{"formula": "rhombohedral ordered Si₀.₅Ge₀.₅", "sg": "R3m, No. 160", "case": "+1% biaxial strain parallel to (112̄0)", "xc": "PET-OMat-S (machine-learned potential)", "cell volume per atom [Å³ per atom]": 22.3}